Calculated properties

In experiments on CaO (Fm-3m), the smallest direct gap is 6.88 eV (NaCl structure, 2 K, at X). When lime (CaO) is calculated with DFT-r2SCAN, the theoretical direct band gap is 4.58 eV.